First-principles data

| Crystal | Symmetry | Functional | Result |
|---|---|---|---|
| ScTe | P4/nmm | r2SCAN+rVV10 | mean Sc Bader volume 12.8 Å^3; mean Te Bader volume 37.3 Å^3 |
| orthorhombic La2PbSb | Cmcm, #63 | r2SCAN+rVV10 | mean La Bader volume 25.6 Å^3; mean Pb Bader volume 39.7 Å^3; mean Sb Bader volume 45.5 Å^3 |
| tetragonal Ge2SrZn2 | P4/nmm, #129 | DFT (r2SCAN) | mean Sr Bader volume 18.9 Å^3; mean Zn Bader volume 16.7 Å^3; mean Ge Bader volume 24.4 Å^3 |
| monoclinic Ba3Ca3Sr8 | C2/m, #12 | DFT (r2SCAN) | mean Ba Bader volume 53.1 Å^3; mean Sr Bader volume 54.0 Å^3; mean Ca Bader volume 66.4 Å^3 |
| Mg8Au6Al | R-3 | DFT (r2SCAN) | mean Mg Bader volume 6.8 Å^3; mean Au Bader volume 38.3 Å^3; mean Al Bader volume 9.5 Å^3 |
| BaSrPt2Ga2 | P-3m1 | DFT (r2SCAN) | mean Ba Bader volume 27.4 Å^3; mean Sr Bader volume 19.1 Å^3; mean Pt Bader volume 32.4 Å^3; mean Ga Bader volume 20.4 Å^3 |
| rhombohedral Au4CaGaMg2 | R-3m, #166 | DFT (r2SCAN) | mean Ca Bader volume 13.7 Å^3; mean Mg Bader volume 6.2 Å^3; mean Au Bader volume 28.9 Å^3; mean Ga Bader volume 13.8 Å^3 |
| rhombohedral Al8Hf3Ta | R3m, #160 | DFT (r2SCAN) | mean Hf Bader volume 17.0 Å^3; mean Ta Bader volume 21.3 Å^3; mean Al Bader volume 16.0 Å^3 |
| cubic AlRhSc4 | F-43m, #216 | DFT (r2SCAN) | mean Sc Bader volume 14.8 Å^3; mean Rh Bader volume 33.8 Å^3; mean Al Bader volume 30.4 Å^3 |
| rhombohedral In3K3O8Pt | R-3m, #166 | DFT (r2SCAN) | mean K Bader volume 18.2 Å^3; mean Pt Bader volume 13.2 Å^3; mean In Bader volume 12.4 Å^3; mean O Bader volume 14.3 Å^3 |
| triclinic C30H28N2O4 | P-1, #2 | r2SCAN+rVV10 | mean C Bader volume 9.4 Å^3; mean H Bader volume 6.5 Å^3; mean O Bader volume 18.3 Å^3; mean N Bader volume 10.5 Å^3 |
| GeO2 | R32 | DFT (r2SCAN) | mean Ge Bader volume 7.9 Å^3; mean O Bader volume 18.6 Å^3 |